First-principles data

Formula, Symmetry, Case, Method, Remark, Result
(101) surface of α-cristobalite SiO2 with 4.9 Q³ silanols per nm², -, "reaction O-H* + SiMe3(NHSiMe3) → O-SiMe2(NHSiMe3)* + CH4 (first ligand exchange), A_cell = 1.63 nm²", HSE06-D3(BJ)//r²SCAN+rVV10, -, "computed gap of the thin slab with its surface states (before the step) 7.75 eV; highest occupied level of the slab (before the step, relative to vacuum) -9.20 eV; lowest unoccupied level of the slab (before the step, relative to vacuum) -1.44 eV; computed gap of the thin slab with its surface states (at the transition state) 6.23 eV; computed gap of the thin slab with its surface states (after the step, with any gaseous product gone) 6.10 eV; highest occupied level of the slab (after the step, with any gaseous product gone, relative to vacuum) -7.17 eV"
aluminum, "Fm-3m, cubic", "migration of a substitutional Ir impurity atom into a neighboring V_Al, d = 2.83 Å, Δ(x, y, z) = (0, 0.5, 0.5) in fractional coordinates", RPBE, not checked against measurements, energy barrier 1.31 eV
β-silicon nitride, -, "Hf atom occupying a Si lattice site, chemical potentials referenced to the elemental phases", r²SCAN with HSE06 band edges, not checked against measurements, formation energy with Fermi level in mid gap 0.47 eV; most stable charge with Fermi level in mid gap 0.00 e
amorphous In2O3, -, "In atom (bonded to 5 O at 2.09 to 2.19 Å), defect-free, quenched sample 3", HSE06 on r²SCAN geometries, "such values missed their lab check, which had only other elements; a learned potential made the glass", quadrupole coupling C_Q of ¹¹⁵In 144 MHz
gas-phase reaction [Sr(OiPr)2]2 → 2 Sr(OiPr)2, -, -, ωB97M(2)//PBE0-D3(BJ), not checked against measurements, dissociation enthalpy at 298 K 259.6 kJ/mol
non-crystalline In–Ga–Zn oxide with [In]:[Ga]:[Zn] = 3:1:1, -, "O atom (bonded to 2 In and 1 Ga; 3.82 Å from the defect) at an O vacancy holding one H (charge -1; as H on metal; the missing O was bonded to 2 In and 1 Zn; nearest metals In at 1.6 Å, In at 2.1 Å, In at 2.2 Å, Zn at 2.6 Å and Zn at 3.1 Å)", r²SCAN, "such values missed their lab check; a learned potential made the glass; it may ionize in a larger cell; metals trap two of the electrons, and in HSE06 such forms are almost never as stable as charge +1", quadrupole coupling C_Q of ¹⁷O 5.43 MHz; field-gradient asymmetry η 0.59
diamond cubic Si, Fd-3m, "In on Si's site, charge 0, spin 1/2, about Cs symmetry, nucleus: Si with 4 Si at 2.33 to 2.36 Å, 2.33 Å from the atom with the most spin", r²SCAN on HSE06 geometries, the cell is far too small for this state; the isotropic part lacks core polarization, isotropic ²⁹Si hyperfine coupling a 1.06 MHz; axial ²⁹Si hyperfine coupling b (A∥ = a + 2b) -2.01 MHz
5-layer stack of MoS2 in AbA CaC BcB CaC AcA stacking, -, "stacking order: bottom → top, anions: uppercase", LDA, not checked against measurements, spacing between the facing atomic planes of layers 1 and 2 (from the bottom) 2.894 Å; spacing between the facing atomic planes of layers 2 and 3 (from the bottom) 2.898 Å; spacing between the facing atomic planes of layers 3 and 4 (from the bottom) 2.899 Å; spacing between the facing atomic planes of layers 4 and 5 (from the bottom) 2.925 Å
antipolar orthorhombic (Pbca) ZrO2 with Ga on 3.12% of the cation sites and Ta on 3.12% of the cation sites, -, "stress-free, one quasi-random Zr30GaTaO64 cell", r²SCAN+rVV10, -, mean Bader charge of Ga 2.02 e; mean Bader charge of Zr 2.69 e; mean Bader charge of Ta 3.04 e; mean Bader charge of O -1.34 e
pseudomorphic W overlayer on Ag(110), -, -, GGA-PBEsol, the same calculation in r2SCAN+rVV10 missed its lab check on wetting, "energy per atom to add monolayer 1 from the unstrained bulk metal (negative if it wets) 3.63 eV; energy per atom to add monolayer 2 from the unstrained bulk metal -0.47 eV; energy per atom to add monolayer 3 from the unstrained bulk metal 0.09 eV; change in surface energy from the first monolayer, against the bulk metal 5.01 J/m²; binding energy per atom of the first monolayer against free atoms (positive if bound) 5.51 eV; energy per atom to bury the first monolayer under the substrate's top layer -1.05 eV"
4H-silicon carbide, -, "O at an interstitial site adjacent to the Si vacancy, 4H polytype, charge -1, spin 1/2, on the hexagonal site of Si, about Cs symmetry, nucleus: Si with 4 C at 1.87 to 1.90 Å, 4.56 Å from the atom with the most spin, mean of 2 alike", HSE06, the isotropic part lacks core polarization, isotropic ²⁹Si hyperfine coupling a -10.9 MHz; axial ²⁹Si hyperfine coupling b (A∥ = a + 2b) -1.29 MHz
first-order saddle point along the gas-phase abstraction path from IrCl3 + SiH3 to IrCl2 + SiH3Cl, -, quartet path, ωB97X-D3(BJ), -, Ir-Cl distance (breaking bond) 2.42 Å; Ir-Cl Mayer bond order (breaking bond) 0.50; Si-Cl distance (forming bond) 2.31 Å; Si-Cl Mayer bond order (forming bond) 0.71